| Formula | Case | Functional | Remark | ⁷¹Ga quadrupolar coupling constant C_Q [MHz] | Quadrupolar asymmetry parameter ηQ |
|---|---|---|---|---|---|
| amorphous InGaZnO4 | Ga atom (bonded to 4 O; 3.08 Å from the defect) at interstitial H (charge +1; as a hydroxyl; nearest metals Ga at 2.4 Å, Zn at 2.4 Å, Zn at 2.5 Å, Zn at 2.8 Å and Ga at 2.9 Å) | DFT-r2SCAN | such values missed their lab check; a learned potential made the glass | 17.1 | 0.19 |